Simulation summary

- the aqueous cleavage of the Si-O bond of Si(OH)2F-OSi(OH)3 (a cluster model of SiO2) by H3PO4, 2 further explicit waters, etchant at 1 mol/L, associative path: LC-ωPBE-D3(BJ)/SMD//B3LYP-D4 (remark: this method missed its lab check; the change with temperature is unreliable) log10 of the Eyring rate per bond in s⁻¹ (80 °C, 1 mol/L of etchant) 4.4, log10 of the Eyring rate per bond in s⁻¹ (160 °C, 1 mol/L of etchant) 3.9